When SrMn(CO$_3$)$_2$ [R$\bar{3}$, #148] is calculated with PBEsol, on the structure from r2SCAN+U, the optical dielectric constant ε$_∞$ (PBEsol) is 3.22. When La3Cu3Bi4 [I-43d] is calculated with PBEsol, on the structure from HSE06, the optical dielectric constant ε$_∞$ (PBEsol) is 31.04.